Simulation summary

With r2SCAN+rVV10, we obtain for CoSeI (Pmmn, No. 59) a Co–Se nearest-neighbor distance of 2.38 Å and a Co–I nearest-neighbor distance of 2.57 Å. Calculations on Ti4IrGa (C2/m, No. 12) with r²SCAN yield a Ti–Ir nearest-neighbor distance of 2.68 Å and a Ti–Ga nearest-neighbor distance of 2.73 Å. Calculations on Hf2GaN (R3m, No. 160) with r²SCAN yield a Hf–N nearest-neighbor distance of 2.22 Å and a Hf–Ga nearest-neighbor distance of 2.88 Å. Calculations on Sc4CuGa (Cm, No. 8) with r²SCAN yield a Cu–Ga nearest-neighbor distance of 2.58 Å, a Sc–Cu nearest-neighbor distance of 2.69 Å and a Sc–Ga nearest-neighbor distance of 2.77 Å. With r2SCAN+U+rVV10, we obtain for MnHBr4 (P-1, No. 2) a H–Br nearest-neighbor distance of 1.49 Å and a Mn–Br nearest-neighbor distance of 2.42 Å. Calculations on BaSr2Mn2Si4O14 (C2, No. 5) with r2SCAN+U yield a Si–O nearest-neighbor distance of 1.59 Å, a Mn–O nearest-neighbor distance of 1.86 Å, a Sr–O nearest-neighbor distance of 2.44 Å and a Ba–O nearest-neighbor distance of 2.67 Å. Calculations on ScSe (P63/mmc, No. 194) with r²SCAN yield a Sc–Se nearest-neighbor distance of 2.75 Å. With r2SCAN+rVV10, we obtain for Cs3Na2CuAs2 (P63/mmc, No. 194) a Cu–As nearest-neighbor distance of 2.31 Å, a Cs–Cu nearest-neighbor distance of 3.21 Å, a Na–As nearest-neighbor distance of 3.23 Å and a Cs–As nearest-neighbor distance of 3.65 Å. Calculations on EuNpO4(OH)·H2O (P-1, No. 2) with r²SCAN yield an O–H nearest-neighbor distance of 0.97 Å, a Np–O nearest-neighbor distance of 1.89 Å and a Eu–O nearest-neighbor distance of 2.36 Å. Calculations on Sc6GaSn2 (P-62m, No. 189) with r²SCAN yield a Sc–Ga nearest-neighbor distance of 2.76 Å and a Sc–Sn nearest-neighbor distance of 2.97 Å. Calculations on AgNiFeF6 (P-31c) with r2SCAN+U yield a Fe–F nearest-neighbor distance of 1.95 Å, a Ni–F nearest-neighbor distance of 2.01 Å and an Ag–F nearest-neighbor distance of 2.45 Å. With r2SCAN+rVV10, we obtain for CoTaTe4 (Pmn21, No. 31) a Co–Te nearest-neighbor distance of 2.54 Å and a Ta–Te nearest-neighbor distance of 2.63 Å. With r2SCAN+rVV10, we obtain for La3ONTe2 (Pnma, No. 62) a La–N nearest-neighbor distance of 2.23 Å, a La–O nearest-neighbor distance of 2.33 Å and a La–Te nearest-neighbor distance of 3.22 Å. With r²SCAN, we obtain for Ba3GaPu2O9 (P-3m1, No. 164) a Ga–O nearest-neighbor distance of 2.02 Å, a Pu–O nearest-neighbor distance of 2.15 Å and a Ba–O nearest-neighbor distance of 2.93 Å. With r2SCAN+rVV10, we obtain for RbKCuAs (P21/m) a Cu–As nearest-neighbor distance of 2.32 Å, a K–As nearest-neighbor distance of 3.38 Å and a Rb–K nearest-neighbor distance of 3.45 Å. With r2SCAN+rVV10, we obtain for CsSCN (Pnma, No. 62) a C–N nearest-neighbor distance of 1.18 Å, a C–S nearest-neighbor distance of 1.63 Å and a Cs–N nearest-neighbor distance of 3.13 Å.